First-principles data

clean c-TaN(100) with a distorted structure, Cl atom (bonded to Ta of the surface) of reacted SiHCl3 (split into Cl2HSi (on Ta) and Cl (on Ta)), adsorbate coverage of 0.65 per nm² by RPBE ΔSCF on r²SCAN+rVV10 geometries (remark: not checked against measurements; the thin slab distorts; the surface is metastable, as it has a lower form; the slab is probably too thin, so it may be 0.4 eV off; other products may be lower) → Cl 2p3/2 core-electron binding energy shift (ΔCEBE) relative to Cl bound to Si in an isolated SiHCl<sub>3</sub> molecule once the adsorbate-free substrate's work function is added -4.83 eV
gas-phase reaction SiH2Cl2 + HF → SiH2FCl + HCl by ωB97M(2)//PBE0-D3(BJ) → enthalpy of reaction at 298 K -45.0 kJ/mol
InCl<sub>3</sub> on hydroxylated β-phase Ga<sub>2</sub>O<sub>3</sub>(010), 5.8 terminal and 5.8 bridging OH per nm², intact molecule, surface coverage 0.73 nm^-2 by r²SCAN+rVV10 (remark: not checked against measurements; counts from the monomer, though the vapour can be largely dimers) → adsorption energy (negative if bound) -2.73 eV
gaseous SiCp, name: (cyclopentadienyl)silicon by PBE0-D3(BJ)//ωB97X-D3(BJ) (remark: not checked against measurements; a ground state's spin is unsure) → AEA with rearrangement upon electron attachment 0.60 eV, anion VDE (rearranged anion structure) 1.39 eV
Al-doped polar orthorhombic HfO<sub>2</sub> (Pca2₁) with Al on 6.25% of cation sites and charge-compensating vacancies on 1.56% of O sites, (111) film with ε<sub>xx</sub> = ε<sub>yy</sub> = -2% in the film plane, one quasirandom Hf<sub>30</sub>Al<sub>2</sub>O<sub>63</sub> supercell, monodomain, index 1 for the long axis, index 3 for the polarization direction relative to fluorite by LDA (remark: not checked against measurements; the polar phase is strongly distorted) → stiffness tensor element c<sub>11</sub> 332 GPa, stiffness tensor element c<sub>22</sub> 431 GPa, stiffness tensor element c<sub>33</sub> 443 GPa, stiffness tensor element c<sub>23</sub> 153 GPa, stiffness tensor element c<sub>13</sub> 144 GPa, stiffness tensor element c<sub>12</sub> 167 GPa
ZrCp(NMe2)3 adsorbed on hydroxylated wurtzite ZnO(10-10), with 3.0 terminal OH, 3.0 bridging OH and 3.0 H2O per nm², intact molecule, surface coverage 0.75 nm^-2 by r²SCAN+rVV10 (remark: not checked against measurements; at best metastable, as a reacted form is lower in r2SCAN+rVV10) → adsorption energy (negative if bound) -1.13 eV
gas-phase dissociative electron attachment e⁻ + GaCl2(NMe3) → GaCl(NMe3) + Cl⁻ by PBE0-D3(BJ)//ωB97X-D3(BJ) (remark: not checked against measurements) → 0 K thermochemical limit for the reaction -0.81 eV
a regular Hf-O bond near the interface of amorphous HfO2 on amorphous SiO2, 2.1 Å into the amorphous HfO2 from interface 1, total charge 0, reaction: among the atoms of Hf-O + H2O, a step that breaks Hf-O, Hf-O, Hf-O and O-H and forms Hf-O, Hf-O, Hf-O, Hf-O, Hf-O and O-H by RPBE (remark: one path at one site in one model; not checked against measurements) → ΔE<sub>rxn</sub> 1.59 eV
initially bare Al(110), after adsorbing 13.3 F per nm², 0.90 nm² cell by r²SCAN+rVV10 (remark: a rebuilt layer, which a real surface needn't reach) → mean Bader charge on the unmodified surface, lifted Al bonded to 5 added F -0.07 e, mean Bader charge after the modification, lifted surface Al bonded to 5 F of the added atoms 2.64 e
YF<sub>3</sub> (010), reaction Y* + F* + Si(CH3)3(OCH3)(g) → Y(OCH3)* + SiF(CH3)3(g) at a top Y atom (originally bonded to 8 F), periodic surface cell, 1.66 nm² in area by HSE06-D3(BJ)//r²SCAN+rVV10 (remark: not checked against measurements) → ΔE<sub>rxn</sub> for the ligand-uptake step -0.04 eV
Zn_i in amorphous Al<sub>3</sub>O<sub>3</sub>N, q = 0, average of the lowest-energy sites of the cells by r2SCAN (remark: not checked against measurements; a learned potential made the glass) → E<sub>sol</sub> vs. bulk Zn 2.12 eV, solution energy relative to a free Zn atom 0.65 eV
Si<sub>2</sub>Ti in Fddd, freestanding 0.64 nm (001) film, a < b < c, 3 atomic layers thick, ordered Cl adlayer on the top surface at 5.1 atoms/nm² by r2SCAN → vertical distance of chlorine above the slab's uppermost atom 2.24 angstrom, shortest Cl–Ti adsorbate–substrate distance 2.24 angstrom
Nb<sub>4</sub>O<sub>5</sub> in P4<sub>2</sub>/nmc by rev-vdW-DF2 (remark: not checked against measurements; open d shells are described poorly without a U) → heat of formation -2.33 eV/atom
amorphous InGaZnO<sub>4</sub> quenched at 3 K/ps, O atom (neighbours Ga at 1.79 Å (which has 3 O), In at 2.14 Å (5 O), In at 2.25 Å (6 O); 1.99 Å from the defect) at an O vacancy (charge +2; the missing O was bonded to 1 In and 2 Ga; nearest metals Ga at 2.2 Å, In at 2.5 Å, Ga at 2.7 Å, Ga at 3.2 Å and In at 3.7 Å) by LAK on r²SCAN geometries (remark: such values missed their lab check; a learned potential made the glass; includes a lasting rearrangement of the glass) → ¹⁷O NMR quadrupolar coupling parameter C_Q 5.40 MHz, EFG tensor asymmetry 0.40
amorphous indium zinc oxide with an atomic In:Zn ratio of 2:1, H atom (neighbours In at 1.87 Å (which has 5 O), In at 2.11 Å (5 O); nearest O at 2.40 and 2.50 Å) at an O vacancy holding one H (charge 0; as H on metal; the missing O was bonded to 4 In; nearest metals In at 2.0 Å, In at 2.2 Å, In at 2.2 Å, In at 2.7 Å and Zn at 3.6 Å) by LAK on r²SCAN geometries (remark: not checked against measurements; a learned potential made the glass; it may ionize in a larger cell; this form is never the stable one in HSE06) → ¹H Fermi contact hyperfine coupling 25 MHz, smallest-magnitude eigenvalue of the ¹H hyperfine matrix 24.0 MHz, A<sub>mid</sub>(¹H) (hyperfine principal value of intermediate magnitude) 24.4 MHz, ¹H A-tensor principal value (largest by absolute value) 26.6 MHz
gaseous Al(C5Me5), name: (pentamethylcyclopentadienyl)aluminium by ωB97X-D3(BJ) → distance between the central Al atom and a coordinating C atom 2.290 angstrom
amorphous SiO<sub>2</sub> with 4.1 OH per 100 Å² of surface, reaction O-H* + MoCp2H2 → O-MoH(C5H5)2* + H2 (MoCp2H2 = bis(cyclopentadienyl)dihydridomolybdenum) at a full inhibitor layer of (dimethylamino)trimethylsilane (bound by SiMe3(NMe2) + H* → SiC3H9* + C2H7N; 2.8 per nm²), 1.45 nm² supercell, gas pressure 10 Pa by transition-state theory on rev-vdW-DF2//r²SCAN+rVV10 (remark: not checked against measurements; from a constrained structure, not a true saddle; one patch of a glass that a learned potential made; the slab has a lower form; with estimated vibrations) → log10 of net reaction events per site per second at 150 °C, disregarding competing reactions -38.5, log10 of net reaction events per site per second at 250 °C, disregarding competing reactions -31.3, log10 of net reaction events per site per second at 350 °C, disregarding competing reactions -26.3
amorphous In-Ga-Zn oxide (In:Ga:Zn = 1:3:6), Zn atom (neighbours O at 1.91, 1.94 and 1.95 Å; nearest metal Ga at 3.03 Å; 2.52 Å from the defect) at an O vacancy holding one H (charge 0; as H on metal; the missing O was bonded to 1 In and 2 Zn; nearest metals Zn at 1.8 Å, In at 2.2 Å, Zn at 2.5 Å, Zn at 2.8 Å and Zn at 3.0 Å) by HSE06 on r²SCAN geometries (remark: a learned potential made the glass; it may ionize in a larger cell; this form is never the stable one in HSE06) → local s spin magnetization inside the PAW sphere 0.030 electrons, p contribution to the atom's net spin in its projector augmented-wave (PAW) sphere 0.028 electrons, d component of the site-projected spin magnetisation (PAW sphere) 0.007 electrons
substrate-free Hf<sub>0.5</sub>Zr<sub>0.5</sub>O<sub>2</sub> film with a thickness of 8 cation layers, cut parallel to the (101) plane of the polar Pca21 crystal, polar axis c, Hf and Zr in alternate planes, with 1 × (O replaced by N on the positive face and H⁺ added on the negative face) per 37 Å² cell by r²SCAN+rVV10 (remark: not checked against measurements) → average cation Bader charge in cation layer 1 (counted from the positive polar surface) 2.53 e, average cation Bader charge in cation layer 2 (counted from the positive polar surface) 2.60 e, average cation Bader charge in cation layer 3 (counted from the positive polar surface) 2.66 e, average cation Bader charge in cation layer 4 (counted from the positive polar surface) 2.67 e, average cation Bader charge in cation layer 5 (counted from the positive polar surface) 2.67 e, average cation Bader charge in cation layer 6 (counted from the positive polar surface) 2.67 e
Ir(111) with adsorbed CH<sub>3</sub>C(CH)(CH<sub>3</sub>)NH<sub>2</sub> by RPBE//rev-vdW-DF2 (remark: the same calculation in rev-vdW-DF2 missed its lab check) → E<sub>form</sub> (ref. CH<sub>4</sub>(g), NH<sub>3</sub>(g), H<sub>2</sub>(g)) 3.55 eV
Ti3P-type Nb<sub>3</sub>Si in P4<sub>2</sub>/n by r²SCAN+rVV10//rev-vdW-DF2 (remark: not checked against measurements) → ΔG<sub>f</sub>(200 °C), harmonic approximation -0.466 eV/atom, ΔG<sub>f</sub>(300 °C), harmonic approximation -0.461 eV/atom, ΔG<sub>f</sub>(400 °C), harmonic approximation -0.456 eV/atom
dissociative electron ionisation of isolated HfCl(NH<sub>2</sub>) (products: HfCl, NH<sub>2</sub>⁺, 2 e⁻) by r²SCAN-D4//ωB97X-D3(BJ) (remark: not checked against measurements; the spin-orbit correction may lower a closed shell slightly too much) → 0 K thermochemical limit for the reaction 15.63 eV
hydroxylated TiO<sub>2</sub> (anatase) (001), 4.7 terminal OH/nm^2, reaction O-H* + InMe3 → O-InMe2* + CH4 (first ligand exchange), slab model with a 1.28 nm² lateral cell by HSE06-D3(BJ)//r²SCAN+rVV10 (remark: r2SCAN+rVV10 missed its lab check on barriers; other bonds change too) → activation energy of the reverse reaction starting from the adsorbed products 1.46 eV
the reaction 3 Al(CH3CH(CH2)CH3)3(g) + Ti(C6H6)2(g) → Al3Ti(s) + 2 C6H6(g) + 9 CH3C(CH2)CH3(g) + 9/2 H2(g) by r²SCAN+rVV10//rev-vdW-DF2 (remark: this method missed its lab check, putting depositions too far uphill) → electronic reaction energy ΔE<sub>r</sub> 5.47 eV, reaction Gibbs energy at 200 °C with all gaseous species at partial pressures of 1 bar -3.74 eV, reaction Gibbs energy at 300 °C with all gaseous species at partial pressures of 1 bar -5.39 eV, reaction Gibbs energy at 400 °C with all gaseous species at partial pressures of 1 bar -7.05 eV
beta-N<sub>4</sub>Si<sub>3</sub>, defect pair of antisite Si on the N sublattice and a N monovacancy, N sites with 3 Si ligands, mean bond length 1.74 Å, and 3 Si ligands, mean bond length 1.74 Å, net spin moment 1 μB when the charge is -1 and 0 μB when it is -2 by r2SCAN (remark: one charge is never the lowest (negative U); such energies were too low in their lab check) → photon energy of vertical emission on electron capture at charge -1, if radiative 1.23 eV, E<sub>abs</sub> for electron photoemission to the conduction band from q = -2 (vertical) 2.70 eV, vertical emission energy for radiative hole capture at charge state -2 2.29 eV, Franck-Condon photoionization energy for hole release from charge -1 3.76 eV
Se + Y system (two neutral atoms in free space), lowest state identified, atoms colliding head-on, vs. initial relative kinetic energy by scalar-relativistic CCSD(T) (remark: not checked against measurements) → classical turning point at 1000 eV 0.622 angstrom, classical turning point at 3000 eV 0.4413 angstrom
adatom of phosphorus on the Al<sub>3</sub>Ta(110) surface terminated by aluminum atoms, P at 1.4 at./nm², strongest binding site by rev-vdW-DF2 → largest shift in a host atom's position 0.24 angstrom, host strain energy E<sub>strain</sub> 0.30 eV
electron-impact ion-pair formation from gas-phase GeCl<sub>3</sub>(NiPr<sub>2</sub>) yielding GeCl<sub>3</sub>⁻ and rearranged NiPr<sub>2</sub>⁺ by B2GP-PLYP-D3(BJ)//ωB97X-D3(BJ) (remark: not checked against measurements) → 0 K thermochemical limit for the reaction 4.39 eV
interstitial H in amorphous In-Ga-Zn oxide (In:Ga:Zn = 2:3:1), 174-atom sample no. 5, Fermi level at the conduction band minimum, against ½H2 by DD-PBE0 (remark: a learned potential made the glass; not checked against measurements) → formation energy of the most favorable site in the +1 charge state -0.66 eV, most-stable-site formation energy (charge -1, only hydridic H counted at -1) 0.20 eV
gaseous OsCl, name: osmium monochloride by ωB97M-V//ωB97X-D3(BJ) (remark: not checked against measurements) → VDE (anion) 2.33 eV
NO adsorbed on Si(100)-(2×1), with one Cl on each dimer atom, coverage 0.85 per nm², reacted: its N on 2 Si, its O on 1 Si, inserted into a surface bond, and in the surface 2 Si-Si bonds opened by RPBE-D3//r²SCAN+rVV10 (remark: not checked against measurements; other products may be lower) → reactive adsorption energy E<sub>ads</sub> vs. gas-phase adsorbate (more negative = stronger binding) -0.72 eV
Σ17 [1-10](223) STGB of an fcc silver bicrystal by r2SCAN (remark: not checked against measurements; a lower structure may exist) → ideal work of separation referenced to relaxed pristine surfaces 1.61 J/m2